Computed values

α-cristobalite SiO2(101) slab bearing 4.9 single silanols (≡Si-OH) per square nanometer of surface, band of the skeletal bend at CH bonded to two C and Hf (the lower in wavenumber of 2 such; 2 modes per cell) at the reacting site after the step O-H* + HfCp(NMe2)3 → O-Hf(C5H5)(NMe2)2* + HNMe2, 1.6 nm² cell | PBEsol (remark: not checked against measurements; the product may have lower forms; rough, from few k-points) | IR band intensity per simulation cell (sum over both field directions parallel to the surface): 0.8 km/mol
β-Si3N4(0001) with 6.0 NH2 and 6.0 NH per nm², band of the rock of CH3 bonded to N (the 4th highest in wavenumber of 4 such; one mode per cell) at the reacting site after the step N-H* + SiMe2(NMe2)2 → N-SiMe2(NMe2)* + HNMe2, 1.5 nm² cell | PBEsol (remark: not checked against measurements; the product may have lower forms) | surface-normal component of the infrared intensity per cell: 0.1 km/mol
hydroxylated α-Al2O3(0001) surface with 15.3 bridging OH groups per nm², band of the Si-O stretch of O bonded to two Al and Si (mixed with the skeletal bend at Si bonded to three C and O; one mode per cell) at the reacting site after the step O-H* + SiMe3Cl → O-SiMe3* + HCl, 1.4 nm² cell | r2SCAN+rVV10 (remark: not checked against measurements; the product may have lower forms) | surface-normal component of the infrared intensity per cell: 180 km/mol
otherwise H-covered Si(111), band of the rock of PH2 bonded to Si (one mode per cell) at the reacting site after the step PH3(g) → PH2* + H* (at two neighbouring top atoms (bare Si and bare Si)), 1.2 nm² cell | PBEsol (remark: not checked against measurements; the product may have lower forms) | surface-normal component of the infrared intensity per cell: 0.0 km/mol